HSE06 run on CN₂OSr₂ (space group #166), N_O finished: (-/0) acceptor level above the valence band = 2.16 eV, (-/0) acceptor level below the conduction band = 2.75 eV
r2SCAN with HSE06 band edges run on RbZnBe₃F₉ (rubidium zinc beryllium fluoride) (space group #188), Hᵢ (remark: further charges may be stable) finished: (-/+) transition level above the valence band = 5.91 eV, (-/+) transition level below the conduction band = 2.89 eV
HSE06 run on Sr2Ge3O8 (space group C2/m), interstitial H finished: (-/+) transition level above the valence band = 3.87 eV, (-/+) transition level below the conduction band = 0.80 eV
DD-RSH-CAM run on ordered Mg₀.₁₂₅Zn₀.₈₇₅Se (space group #216), v_Se, Wyck. 16e, frac. coords [0.63, 0.63, 0.63] (remark: further charges may be stable) finished: (0/2+) transition level above the valence band = 2.05 eV, (0/2+) transition level below the conduction band = 1.12 eV